Relaxed structures from a DFT study of B on Ga's site at the Ga core of the 30° Shockley partial in GaSb (F-43m)

They can include metastable forms and reference structures, such as a clean host or a free molecule. Learned potentials proposed many of the starting structures, and made any amorphous part.

The defect in the dipole's cell (BGa287Sb288), relaxed in r2SCAN:
576
Lattice="23.1983 -21.2788 1.0439 21.9976 21.2788 -0.9209 0 0 17.3492" pbc="T T T"
Sb 13.524 10.181 -0.387
Ga 31.06 11.065 -0.313
Sb 18.607 6.637 -0.196
Sb 26.121 6.637 -0.163
Ga 21.117 7.51 -0.162
Ga 28.617 7.508 -0.222
Sb 21.09 10.165 -0.175
Sb 28.575 10.158 -0.226
Ga 23.595 11.045 -0.17
Ga 16.049 11.054 -0.248
Sb 16.073 13.718 -0.219
Ga 26.095 14.587 -0.164
Sb 23.707 3.087 -0.078
Ga 18.673 3.984 -0.125
Ga 26.196 3.985 -0.105
Sb 23.596 13.7 -0.134
Ga 18.596 14.594 -0.144
Sb 26.122 17.242 -0.085
Sb 18.66 17.251 -0.054
Ga 21.181 18.149 -0.026
Sb 14.02 -0.483 0.148
Ga 16.463 0.449 0.058
Ga 23.827 0.435 0.052
Ga 14.037 -3.146 0.303
Ga 29.061 -3.081 0.265
Sb 31.695 -7.5 0.434
Sb 34.23 -3.875 0.434
Ga 11.606 -6.829 0.5
Ga 34.214 -6.562 0.535
Sb 11.627 -4.215 0.508
Sb 9.074 -7.583 0.64
Ga 6.609 -3.131 0.772
Ga 36.778 -3.038 0.93
Sb 6.652 -0.453 0.934
Ga 4.215 0.478 1.047
Sb 44.598 -0.464 1.182
Ga 42.123 0.441 1.247
Sb 4.568 3.119 1.306
Sb 36.937 -0.391 1.408
Ga 7.125 3.988 1.377
Sb 7.185 6.65 1.48
Ga 37.315 4.055 1.62
Sb 37.35 6.694 1.655
Ga 9.722 7.502 1.694
Sb 12.363 3.046 1.831
Sb 34.828 3.222 1.823
Ga 32.35 7.569 1.801
Sb 32.311 10.206 1.838
Ga 12.273 11.098 1.761
Ga 14.869 3.977 1.95
Sb 14.816 6.637 1.864
Sb 29.874 6.644 1.942
Sb 17.319 10.176 1.936
Sb 10.369 -0.675 2.003
Ga 29.94 3.989 2.008
Sb 22.375 6.627 2.017
Ga 17.334 7.517 1.958
Ga 24.872 7.517 2.014
Sb 24.83 10.167 2.035
Ga 27.329 11.035 1.958
Ga 19.833 11.053 1.989
Sb 19.843 13.71 2.028
Sb 27.33 13.686 1.985
Ga 22.353 14.591 2.043
Sb 32.517 -0.432 2.13
Sb 19.942 3.092 2.067
Sb 27.449 3.116 2.079
Ga 22.443 3.974 2.078
Sb 22.405 17.246 2.136
Ga 24.91 18.146 2.113
Sb 25.13 -0.45 2.211
Ga 20.096 0.443 2.243
Ga 27.615 0.456 2.174
Ga 22.768 -17.276 2.349
Sb 17.61 -0.45 2.288
Ga 12.737 0.438 2.261
Sb 20.263 -18.172 2.381
Sb 22.835 -14.618 2.429
Ga 25.346 -13.729 2.44
Ga 22.829 -6.641 2.439
Sb 22.77 -3.986 2.37
Ga 17.753 -3.104 2.395
Ga 25.272 -3.103 2.374
Ga 17.846 -13.713 2.493
Sb 17.846 -11.062 2.517
Sb 25.372 -11.07 2.471
Ga 20.347 -10.18 2.471
Ga 27.889 -10.188 2.518
Sb 20.328 -7.526 2.455
Sb 27.878 -7.528 2.492
Ga 15.311 -6.664 2.536
Sb 15.271 -4.009 2.482
Sb 30.351 -3.973 2.475
Ga 32.862 -3.05 2.528
Ga 30.393 -6.635 2.574
Ga 10.337 -3.264 2.614
Sb 32.954 -11.095 2.689
Ga 12.827 -10.223 2.666
Sb 12.83 -7.58 2.694
Sb 35.481 -7.5 2.741
Ga 34.809 0.708 2.659
Ga 7.822 -6.714 2.826
Sb 7.841 -4.072 2.886
Ga 38.014 -6.655 2.984
Ga 8.114 0.452 2.994
Sb 38.069 -3.994 3.073
Ga 40.619 -3.13 3.17
Sb 3.052 -0.465 3.22
Ga 0.576 0.439 3.294
Sb 40.891 -0.476 3.402
Ga 38.425 0.392 3.505
Sb 8.437 3.068 3.531
Sb 38.538 3.084 3.732
Ga 36.108 7.558 3.845
Ga 11.004 3.887 3.925
Sb 11.004 6.578 3.896
Ga 33.623 4.172 3.984
Sb 33.585 6.779 3.978
Ga 13.526 7.505 4.009
Sb 13.546 10.184 3.961
Ga 31.051 11.054 4.039
Sb 18.603 6.632 4.144
Ga 28.62 7.528 4.118
Sb 28.54 10.175 4.145
Ga 16.08 11.061 4.111
Sb 16.065 13.727 4.127
Sb 16.154 3.092 4.162
Sb 31.205 3.096 4.156
Ga 18.668 3.977 4.216
Ga 26.19 4.012 4.248
Sb 26.115 6.679 4.207
Ga 21.113 7.511 4.178
Sb 21.091 10.166 4.161
Ga 23.59 11.053 4.246
Sb 23.604 13.705 4.2
Ga 18.587 14.594 4.201
Ga 26.107 14.59 4.173
Sb 26.157 17.249 4.25
Ga 31.275 0.414 4.31
Sb 23.713 3.093 4.257
Sb 18.643 17.249 4.301
Ga 21.174 18.111 4.341
Sb 21.395 -0.447 4.397
Sb 28.804 -0.449 4.391
Ga 16.294 0.447 4.427
Ga 23.88 0.441 4.373
Sb 23.997 -18.173 4.513
Ga 26.519 -17.268 4.528
Ga 21.51 -3.1 4.529
Sb 13.793 -0.476 4.544
Ga 19.023 -17.278 4.571
Sb 19.083 -14.619 4.643
Sb 26.596 -14.61 4.614
Ga 21.583 -13.73 4.606
Sb 21.597 -11.071 4.636
Ga 24.105 -10.186 4.636
Sb 24.088 -7.529 4.618
Ga 26.599 -6.65 4.645
Ga 19.075 -6.645 4.626
Sb 19.019 -3.992 4.561
Sb 26.543 -3.994 4.566
Ga 14.008 -3.126 4.645
Ga 29.048 -3.095 4.607
Ga 29.121 -13.728 4.681
Sb 29.16 -11.062 4.703
Ga 16.6 -10.184 4.698
Sb 16.582 -7.534 4.689
Sb 14.113 -11.087 4.793
Ga 31.687 -10.177 4.826
Sb 31.699 -7.498 4.769
Ga 11.543 -6.654 4.848
Sb 34.246 -3.878 4.767
Ga 34.221 -6.563 4.869
Sb 11.521 -3.983 4.862
Sb 9.067 -7.577 4.978
Ga 6.668 -3.147 5.103
Ga 36.817 -3.08 5.246
Sb 6.918 -0.481 5.21
Ga 34.898 0.702 5.173
Ga 4.416 0.444 5.34
Sb 44.518 -0.489 5.566
Ga 42.042 0.433 5.637
Sb 4.595 3.104 5.633
Sb 37.182 -0.462 5.69
Ga 7.139 3.976 5.696
Sb 7.195 6.642 5.805
Ga 37.344 4.059 5.917
Sb 37.362 6.697 5.991
Ga 9.727 7.501 6.023
Sb 34.872 3.2 6.073
Ga 12.267 11.101 6.092
Sb 12.329 3.032 6.19
Sb 14.814 6.628 6.209
Ga 32.349 7.574 6.182
Sb 32.332 10.21 6.184
Ga 14.857 3.961 6.297
Ga 29.936 3.988 6.304
Sb 29.875 6.643 6.275
Ga 17.338 7.518 6.301
Sb 17.374 10.176 6.294
Ga 27.26 11.037 6.342
Sb 27.326 13.681 6.33
Sb 32.745 -0.375 6.411
Sb 19.951 3.097 6.403
Sb 27.452 3.097 6.406
Ga 22.45 3.972 6.415
Sb 22.379 6.625 6.351
Ga 24.847 7.576 6.389
Ga 19.916 11.051 6.368
Sb 19.849 13.703 6.361
Ga 22.38 14.515 6.415
Ga 24.918 18.14 6.441
Ga 20.125 0.447 6.539
Sb 22.429 17.191 6.489
Sb 17.646 -0.451 6.559
Sb 25.095 -0.456 6.577
Ga 27.571 0.441 6.55
Sb 24.705 10.253 6.563
Sb 20.251 -18.177 6.725
Ga 22.756 -17.272 6.692
Sb 22.766 -3.989 6.712
Ga 17.757 -3.105 6.719
Ga 25.267 -3.108 6.715
Sb 22.828 -14.614 6.769
Ga 17.855 -13.709 6.826
Ga 25.338 -13.72 6.781
Sb 25.37 -11.062 6.809
Ga 20.351 -10.179 6.812
Sb 20.326 -7.525 6.799
Sb 27.887 -7.517 6.829
Ga 22.827 -6.644 6.781
Sb 15.277 -4.011 6.801
Sb 30.375 -3.953 6.808
Ga 12.573 0.426 6.763
Sb 17.852 -11.059 6.859
Ga 27.889 -10.179 6.859
Ga 15.32 -6.665 6.86
Ga 30.406 -6.62 6.908
Ga 32.89 -3.012 6.851
Sb 32.951 -11.097 7.021
Ga 12.843 -10.225 6.96
Sb 12.837 -7.584 6.957
Sb 35.475 -7.498 7.082
Ga 10.306 -3.259 7.141
Ga 7.82 -6.726 7.171
Ga 38.005 -6.649 7.336
Sb 7.816 -4.089 7.26
Sb 38.045 -3.986 7.44
Ga 40.59 -3.12 7.521
Sb 3.108 -0.467 7.484
Ga 7.935 0.468 7.503
Ga 0.634 0.445 7.568
Sb 10.294 -0.666 7.75
Sb 40.766 -0.457 7.798
Ga 38.28 0.482 7.943
Sb 8.394 3.083 7.889
Sb 38.51 3.141 8.085
Sb 10.99 6.583 8.235
Ga 36.107 7.564 8.18
Ga 10.978 3.896 8.273
Ga 33.64 4.009 8.296
Sb 33.622 6.666 8.304
Ga 13.516 7.505 8.344
Sb 13.533 10.183 8.286
Sb 28.59 10.158 8.448
Ga 16.063 11.053 8.426
Ga 31.073 11.068 8.36
Sb 16.194 3.112 8.498
Sb 31.173 3.123 8.483
Ga 18.7 4.023 8.549
Sb 26.126 6.627 8.512
Sb 18.654 6.688 8.479
Ga 28.62 7.507 8.452
Ga 21.178 7.579 8.513
Sb 21.361 10.259 8.503
B 23.594 11.048 8.508
Sb 23.594 13.417 8.534
Sb 16.075 13.718 8.456
Ga 26.048 14.508 8.51
Ga 18.599 14.592 8.531
Ga 31.403 0.48 8.555
Sb 23.709 3.084 8.597
Ga 26.2 3.974 8.57
Sb 18.661 17.249 8.62
Sb 26.092 17.184 8.59
Ga 21.188 18.136 8.65
Sb 21.34 -0.45 8.747
Sb 28.909 -0.44 8.69
Ga 23.829 0.432 8.726
Ga 16.473 0.468 8.732
Sb 24.012 -18.17 8.84
Sb 14.028 -0.47 8.823
Ga 19.02 -17.275 8.915
Ga 26.532 -17.269 8.852
Sb 26.602 -14.611 8.942
Ga 21.58 -13.728 8.947
Sb 19.003 -3.989 8.901
Sb 26.554 -3.985 8.901
Ga 21.497 -3.103 8.867
Ga 29.063 -3.091 8.939
Sb 19.079 -14.616 8.984
Ga 29.129 -13.737 9.011
Sb 21.602 -11.07 8.976
Sb 29.162 -11.068 9.037
Ga 16.589 -10.188 9.038
Ga 24.108 -10.183 8.976
Sb 16.566 -7.535 9.03
Sb 24.096 -7.525 8.955
Ga 19.061 -6.645 8.965
Ga 26.607 -6.642 8.981
Ga 14.042 -3.136 8.978
Sb 14.089 -11.066 9.131
Sb 31.693 -7.5 9.109
Sb 34.227 -3.875 9.108
Ga 31.686 -10.179 9.161
Ga 11.611 -6.825 9.175
Ga 34.212 -6.561 9.21
Sb 11.632 -4.21 9.182
Sb 9.08 -7.58 9.314
Ga 6.584 -3.166 9.447
Ga 36.773 -3.036 9.605
Sb 6.643 -0.478 9.608
Ga 4.215 0.473 9.722
Sb 44.6 -0.475 9.859
Ga 42.125 0.436 9.922
Sb 4.568 3.115 9.98
Sb 36.934 -0.39 10.082
Ga 7.123 3.987 10.05
Sb 7.183 6.649 10.153
Ga 37.317 4.055 10.296
Sb 37.352 6.693 10.332
Ga 9.721 7.502 10.366
Sb 24.71 10.257 10.44
Ga 12.268 11.099 10.426
Sb 12.368 3.05 10.504
Sb 34.83 3.222 10.5
Sb 14.826 6.644 10.535
Ga 32.357 7.565 10.471
Sb 32.332 10.203 10.501
Ga 14.876 3.984 10.623
Sb 29.882 6.639 10.611
Ga 17.346 7.526 10.627
Ga 24.845 7.579 10.63
Sb 17.376 10.183 10.584
Ga 27.268 11.043 10.577
Ga 19.913 11.058 10.627
Sb 10.371 -0.671 10.675
Sb 19.946 3.098 10.742
Sb 27.46 3.097 10.742
Ga 29.946 3.984 10.679
Sb 22.377 6.626 10.69
Sb 19.845 13.709 10.703
Sb 27.334 13.688 10.658
Ga 22.377 14.513 10.68
Sb 32.518 -0.433 10.807
Ga 27.62 0.442 10.845
Ga 22.447 3.972 10.753
Sb 22.418 17.191 10.785
Ga 24.906 18.134 10.781
Sb 25.131 -0.453 10.886
Ga 12.739 0.441 10.935
Ga 20.098 0.447 10.915
Ga 22.767 -17.273 11.023
Sb 22.77 -3.987 11.044
Ga 25.272 -3.105 11.049
Sb 17.612 -0.447 10.962
Sb 20.264 -18.175 11.056
Sb 22.834 -14.616 11.104
Ga 25.344 -13.728 11.115
Sb 25.37 -11.069 11.147
Ga 20.349 -10.18 11.147
Sb 20.328 -7.526 11.13
Ga 22.83 -6.642 11.114
Ga 17.755 -3.101 11.069
Ga 17.848 -13.713 11.169
Sb 17.85 -11.063 11.195
Ga 27.886 -10.187 11.194
Sb 27.878 -7.527 11.167
Ga 15.314 -6.662 11.21
Sb 15.274 -4.006 11.155
Sb 30.351 -3.975 11.153
Ga 32.861 -3.05 11.205
Ga 12.842 -10.221 11.336
Ga 30.393 -6.635 11.25
Ga 10.336 -3.261 11.285
Ga 34.809 0.709 11.336
Sb 32.95 -11.095 11.359
Sb 12.834 -7.579 11.368
Sb 35.48 -7.499 11.414
Ga 7.827 -6.713 11.499
Sb 7.841 -4.073 11.561
Ga 38.014 -6.653 11.656
Sb 38.065 -3.992 11.746
Ga 8.108 0.444 11.663
Ga 40.615 -3.131 11.841
Sb 3.05 -0.474 11.891
Ga 0.58 0.445 11.96
Sb 40.888 -0.476 12.075
Ga 38.422 0.393 12.179
Sb 8.434 3.063 12.202
Sb 38.538 3.085 12.408
Ga 36.108 7.559 12.521
Ga 11.002 3.885 12.595
Sb 11.003 6.577 12.566
Sb 13.547 10.184 12.616
Ga 33.623 4.173 12.66
Sb 33.585 6.78 12.654
Ga 13.525 7.505 12.677
Sb 28.539 10.173 12.749
Ga 16.082 11.062 12.745
Ga 31.05 11.053 12.677
Sb 16.154 3.092 12.836
Sb 31.205 3.096 12.832
Sb 18.603 6.632 12.816
Sb 26.114 6.677 12.81
Ga 21.114 7.511 12.85
Ga 28.621 7.526 12.779
Sb 21.09 10.166 12.836
Ga 23.59 11.052 12.764
Sb 16.067 13.727 12.795
Ga 26.107 14.59 12.844
Sb 23.713 3.092 12.931
Ga 18.669 3.976 12.891
Ga 26.19 4.01 12.886
Sb 23.604 13.703 12.876
Ga 18.589 14.595 12.876
Sb 26.157 17.249 12.922
Ga 23.881 0.44 13.047
Ga 31.275 0.414 12.986
Sb 18.643 17.25 12.969
Ga 21.173 18.115 12.974
Sb 21.395 -0.447 13.07
Sb 28.804 -0.448 13.069
Ga 16.294 0.446 13.101
Sb 24 -18.169 13.185
Ga 19.023 -17.279 13.246
Ga 26.521 -17.266 13.2
Sb 19.019 -3.992 13.235
Sb 26.543 -3.994 13.242
Ga 21.51 -3.101 13.203
Sb 13.793 -0.476 13.217
Sb 19.083 -14.62 13.319
Sb 26.597 -14.608 13.288
Ga 21.583 -13.729 13.282
Sb 21.597 -11.07 13.314
Ga 24.105 -10.185 13.312
Sb 24.088 -7.529 13.293
Ga 19.076 -6.646 13.3
Ga 26.599 -6.65 13.321
Ga 14.008 -3.126 13.318
Ga 29.048 -3.094 13.284
Ga 29.122 -13.726 13.355
Sb 29.161 -11.06 13.377
Ga 16.6 -10.184 13.375
Sb 16.582 -7.534 13.364
Sb 31.699 -7.497 13.445
Sb 34.246 -3.876 13.443
Sb 14.112 -11.087 13.47
Ga 31.688 -10.176 13.5
Ga 11.543 -6.653 13.52
Ga 34.221 -6.562 13.543
Sb 11.52 -3.982 13.533
Sb 9.067 -7.578 13.651
Ga 6.667 -3.146 13.778
Ga 34.897 0.704 13.85
Ga 36.817 -3.079 13.92
Sb 6.918 -0.48 13.885
Ga 4.417 0.445 14.008
Sb 44.516 -0.485 14.22
Ga 42.041 0.435 14.307
Sb 4.596 3.105 14.305
Sb 37.181 -0.461 14.365
Ga 7.139 3.978 14.366
Sb 7.196 6.644 14.477
Ga 37.342 4.061 14.593
Sb 37.36 6.698 14.667
Ga 9.729 7.502 14.695
Sb 34.87 3.202 14.75
Sb 32.308 10.213 14.847
Ga 12.275 11.101 14.757
Sb 12.323 3.027 14.862
Sb 14.803 6.621 14.88
Sb 29.867 6.648 14.945
Ga 32.342 7.578 14.854
Sb 17.316 10.168 14.942
Ga 14.849 3.954 14.968
Ga 29.93 3.993 14.975
Sb 22.377 6.627 15.024
Ga 17.325 7.507 14.969
Ga 24.875 7.515 15.007
Sb 24.828 10.164 14.966
Ga 19.832 11.046 15.003
Ga 27.327 11.031 14.959
Sb 19.847 13.703 15.036
Sb 27.324 13.681 15.003
Sb 32.744 -0.373 15.088
Sb 19.948 3.092 15.077
Sb 27.442 3.114 15.069
Ga 22.447 3.974 15.089
Ga 22.357 14.59 15.054
Sb 22.414 17.245 15.136
Ga 24.92 18.152 15.109
Sb 17.644 -0.455 15.233
Ga 20.124 0.443 15.212
Ga 27.566 0.455 15.221
Sb 25.094 -0.453 15.252
Sb 20.251 -18.176 15.399
Ga 22.758 -17.271 15.365
Sb 22.829 -14.613 15.443
Sb 22.766 -3.988 15.387
Ga 17.755 -3.109 15.393
Ga 25.267 -3.105 15.39
Ga 12.569 0.422 15.437
Ga 17.853 -13.708 15.501
Ga 25.339 -13.719 15.455
Sb 17.849 -11.059 15.536
Sb 25.372 -11.061 15.484
Ga 20.349 -10.179 15.488
Ga 27.891 -10.178 15.534
Sb 20.326 -7.525 15.474
Sb 27.888 -7.516 15.504
Ga 15.317 -6.668 15.534
Ga 22.827 -6.643 15.456
Sb 15.274 -4.014 15.474
Sb 30.374 -3.949 15.485
Ga 32.891 -3.01 15.527
Ga 12.826 -10.226 15.63
Sb 12.833 -7.585 15.631
Ga 30.407 -6.617 15.585
Sb 32.958 -11.096 15.691
Sb 35.477 -7.498 15.754
Ga 7.816 -6.726 15.845
Ga 10.306 -3.259 15.813
Sb 7.817 -4.086 15.935
Ga 38.007 -6.65 16.007
Sb 38.049 -3.986 16.112
Ga 40.593 -3.117 16.193
Sb 3.109 -0.457 16.154
Ga 0.631 0.443 16.233
Ga 7.939 0.479 16.173
Sb 10.291 -0.667 16.426
Sb 40.769 -0.455 16.471
Ga 38.282 0.482 16.617
Sb 8.395 3.091 16.561
Sb 38.51 3.141 16.759
Ga 10.979 3.897 16.947
Sb 10.988 6.583 16.91
Ga 36.1 7.566 16.855
Ga 33.634 4.014 16.971
Sb 33.613 6.671 16.979
Ga 13.514 7.503 17.018
Ga 31.399 0.486 17.23
Sb 16.171 3.087 17.172
Sb 31.165 3.13 17.158
Sb 21.338 -0.451 17.422
Sb 28.903 -0.427 17.365
Sb 24.011 -18.171 17.512
Ga 26.532 -17.269 17.525
Ga 21.495 -3.103 17.542
Ga 19.02 -17.274 17.588
Sb 26.604 -14.611 17.615
Ga 21.581 -13.728 17.622
Sb 24.097 -7.524 17.629
Ga 19.059 -6.646 17.64
Sb 19.001 -3.99 17.575
Sb 26.554 -3.983 17.576
Sb 19.079 -14.615 17.658
Ga 29.131 -13.737 17.685
Sb 21.603 -11.07 17.651
Sb 29.167 -11.068 17.711
Ga 16.577 -10.189 17.712
Ga 24.109 -10.182 17.651
Sb 16.563 -7.536 17.705
Ga 26.608 -6.641 17.656
Sb 14.073 -11.064 17.806
Ga 31.694 -10.179 17.835
